DFT (LDA) gives tetragonal Mg1 Rh2 W1 [P4/mmm, No. 123] (remark: without LO-TO splitting) a maximum zone-center phonon frequency (no LO-TO splitting) of 301 cm⁻¹. DFT-PBEsol gives a Ba-on-Cs substitution (BaCs) in tetragonal Cl2 Cs1 [I4/mmm, No. 139] (1 in 10) (remark: doubtful: the cell's symmetry or starting geometry may have kept it from a lower structure) an energy of substitution of -2.27 eV. vdW-DF-cx predicts that orthorhombic Co1 Ni1 Si1 [Pnma, No. 62] has a calculated E_g of 0.00 eV. HSEsol gives hexagonal Ba1 Ge2 Ni3 [P6_3/mmc, No. 194] an electronic DOS in a window of about ±0.4 eV centered on the Fermi energy of 0.460 states/eV per atom. HSE12s predicts that the trigonal Ag6 Ca2 Zn1(10-10) surface [P-3m1, No. 164] (10.1 Å film) (remark: doubtful: it includes the strain energy of another functional's geometry) has a surface energy γ of 0.72 J/m². SCAN+rVV10 gives the (010) surface of Mg2HgS3 [Fdd2] (18.2 Å film) a valence band maximum below the vacuum level of 6.51 eV. r2SCAN+rVV10 predicts that the (010) surface of Zr2Ta2MoC5 [Imm2] (6.8 Å film) has a work function φ of 3.46 eV. r2SCAN+D3(BJ) gives a neutral Sn vacancy in BaSn2O3 [Pnna] (24-atom cell, from the pure elements) an E_f of 3.13 eV.